Simulation summary

| Formula | Case | Theory | Remark | Infrared intensity (per cell, field normal to the surface) [km/mol] |
|---|---|---|---|---|
| amorphous SiO2 with 4.1 OH per nm² | band of the bend of OH bonded to Si (mixed with the Si-O stretch of OH bonded to Si; O-C stretch of CH3 bonded to O; 2 modes per cell) at the reacting site after the step O-H* + Si(nPr)(OMe)3 → O-Si(nPr)(OMe)2* + MeOH, 1.5 nm² cell | rev-vdW-DF2 | not checked against measurements; one small patch, and a learned potential made the glass; the product may have lower forms | 42 |